| Crystal | Space group | System | Functional | Remark | Result | lab value |
|---|---|---|---|---|---|---|
| YSc2InN4 (yttrium scandium indium nitride) | #25 | neutral scandium-on-yttrium antisite defect, +2% biaxial epitaxial strain on (001) (ordered-phase indexing), 32-atom simulation cell | GGA-PBEsol | - | mean outward displacement of first-shell atoms from the defect site -0.066 Å; largest atomic shift in the host crystal 0.081 Å | - |
| SiGe | #38 | neutral silicon-on-germanium antisite defect (next to 1 Ge and 3 Si), biaxial ε∥ = -1.2% in (100) ({110} in cubic indices), 32 atoms/cell, Ge-rich chemical potentials | MACE-MPA-0 (machine-learned potential) | - | formation enthalpy -0.08 eV | - |
| SrSi6N8 | #44 | carbon-for-nitrogen substitution (site 1 of 3), substitution level 1/16 | GGA-PBEsol | - | cell spin magnetic moment 1 μ_B; maximum site-projected spin moment 0.340 μ_B | - |
| ZnGeP2 (zinc germanium phosphide) | #115 | neutral lithium interstitial, 32-atom supercell, referenced to the pure elements | PET-OMAD-S (machine-learned potential) | - | formation enthalpy -0.56 eV | - |
| hexagonal diamond Sn | P63/mmc | (0001) surface, 18.9 Å film, hydrogen-capped | revPBE+D3(BJ) | - | theoretical bandgap 0.00 eV | bulk Sn (α): band gap = 0.0 eV (0 K, direct) |
| (110)-oriented c-silicon surface | - | slab thickness 3.9 Å, H-passivated | GGA-PBEsol | - | VBM depth below vacuum 5.12 eV | - |
| WSSe | #6 | 2D form, N = 2 layers | optB88-vdW | doubtful | VBM depth below vacuum 5.16 eV | - |
| Ga4AlSb5 (gallium aluminum antimonide) | #160 | (11-20)-oriented surface, 4.4 Å slab | r²SCAN+D3(BJ) | doubtful: it includes the strain energy of another functional's geometry | surface formation energy 0.57 J/m^2 | - |
| rock-salt LuS | Fm-3m | (110) surface, 11.3 Å film | GGA-PBEsol | - | surface formation energy 1.20 J/m^2 | - |
| ZrSnSe4 (zirconium tin selenide) | #10 | 2D form, N = 2 layers | optB88-vdW | - | electronic DOS in a window of about ±0.2 eV centered on the Fermi energy 0.227 states/eV per atom | - |
| (110)-oriented rutile magnesium fluoride surface | #136 | 6.5 Å slab | HSE06@PBE | - | EA 2.67 eV | - |
| wurtzite silicon carbide | - | neutral silicon vacancy defect, 36-atom supercell, C-rich conditions | PET-OMat-S (machine-learned potential) | - | formation enthalpy 7.08 eV | - |